Calculated properties

crystal, space group, system, method, remark, result, measured
magnesium cadmium zinc oxide (Mg2CdZnO4), No. 156, "F substituting for O (next to 1 Cd and 3 Zn), 1 out of 16", r2SCAN+D3(BJ)-ATM, -, theoretical maximum gap around the Fermi energy 0.861 eV; theoretical electronic gap between occupied and empty levels 0.000 eV, -
gadolinium cobalt silicide (GdCo2Si2), No. 139, "neutral interstitial N, supercell size: 40 atoms", DFT-PBEsol, -, largest displacement magnitude among host-lattice atoms 0.418 Å, -
Al4CO4, No. 36, "Nb substituting for Al (site 3 of 3), Nb doping level: 4.17%", HISS, "doubtful: differences from other cells or methods may come from unequal k-meshes, smearings or other settings", largest single-site spin moment (m_max) 0.945 μB, -
Ge2As2Te5, No. 164, -, rev-vdW-DF2, -, a-axis length 4.149 Å; length of lattice vector c 16.68 Å, "a = 4.084, c = 17.01 Å (trigonal)"
tantalum tungsten molybdenum phosphide (TaW2MoP4), No. 187, -, DFT-r2SCAN, -, a-axis length 3.253 Å; length of lattice vector c 12.88 Å, -
MgCu2SiSTe3, No. 8, "Bi substituting for Te (site 1 of 2), 1 out of 12", DFT-PBEsol, -, substitutional energy 1.5 eV, -
hafnium tin germanide (Hf6Sn2Ge), No. 189, "(10-10) surface, 13.1 Å thin film", DFT-r2SCAN, -, surface energy σ 1.9 J/m², -
HfTiSe3Te, No. 11, -, HSE06+D3(BJ), -, electronic density of states near the Fermi level (within about 0.4 eV) 0.202 states/eV per atom, -
HfTiNbSn intermetallic, No. 99, "(110) surface, 12.3 Å thin film", DFT-r2SCAN, -, vacuum work function 4.4 eV, -
MgRu2Sn2 intermetallic, No. 127, "(100) surface, 3.7 Å thin film", r2SCAN+SOC, -, vacuum work function 4.4 eV, -
gallium aluminum indium antimonide (Ga3Al19In2Sb24), No. 157, intermediate pair configuration, r2SCAN+D3(BJ)-ATM, -, binding energy Eb of the defect pair (negative for attraction) -0.032 eV, -
Ti5Pd intermetallic, No. 123, "(110) surface, 8.2 Å thin film", BLYP, -, theoretical band-gap energy 0.0 eV, -
Ce2O2S, No. 164, -, PBEsol+SOC, -, net spin moment 0.4 μ_B/atom, -
lanthanum zirconium nickel germanide (LaZrNi2Ge2), No. 164, "neutral antisite Ni on the La sublattice, relative to the pure elements, supercell of 24 atoms", AM05, doubtful: it includes the strain energy of another functional's geometry, defect formation energy 4.2 eV, -
tantalum nickel sulfide (Ta9Ni2S6), No. 189, "Se substituting for S (4-fold site), Se doping level: 16.7%", HISS+SOC, -, electronic density of states near the Fermi level (within about 0.4 eV) 0.303 states/eV per atom, -
strontium gold rhodium germanide (Sr3Au2Rh2Ge4), No. 12, "Ir substituting for Rh, 1 out of 6", r2SCAN+SOC, -, electronic density of states near the Fermi level (within about 0.4 eV) 0.416 states/eV per atom, -
Sc3RhGa3Si2, P-62m, -, PET-OMat-S (machine-learned potential), -, frequency of the lowest Γ-point optical mode (negative values denote imaginary frequencies) 129.1 cm^-1, -
iridium oxide (IrO2), -, "slab cut parallel to the (100) plane, ~9 Å thick, outermost O replaced by Se", DFT-PBEsol, -, vacuum work function 5.0 eV, -
lead sulfide (PbS), No. 194, -, DFT-r2SCAN, -, B0 56 GPa, "PbS (Fm-3m): bulk modulus 62 GPa (298 K, adiabatic)"
MgNb2Ir3, P4/mmm, "(110) surface, 4.1 Å film", PET-OMAD-S (machine-learned potential), -, surface energy σ 2.3 J/m², -
ZrTiMoPd intermetallic, No. 216, "(110) surface, 9.1 Å thin film", EAM (force field), -, surface energy σ 1.6 J/m², -
LaScAgGa intermetallic, -, "slab cut parallel to the (110) plane, ~13 Å thick, outermost Ga replaced by Sn", DFT-PBEsol, -, electronic density of states near the Fermi level (within about 0.2 eV) 0.989 states/eV per atom, -
Sn2Ge5Si9, No. 1, "neutral Si vacancy defect (site 4 of 9), relative to the pure elements, supercell of 32 atoms", SCAN+rVV10, doubtful: it includes the strain energy of another functional's geometry, defect formation energy 1.8 eV, -
Ta4Ru3RhGa2Al2, Imm2, -, DFT-PBEsol, doubtful: it relaxed to a cell whose proportions differ from the given one's by over 8%, electronic density of states near the Fermi level (within about 0.4 eV) 0.492 states/eV per atom; arithmetic mean of the Voigt and Reuss shear moduli 69.40 GPa; VRH-averaged elastic modulus E 188.4 GPa; maximum zone-centre vibrational frequency of the computational cell 356.4 cm^-1; alloy formation enthalpy from the P-6m2 parent compounds Ta2Rh2GaAl and Ta2Ru2GaAl -10.61 meV per atom; νH 0.357, -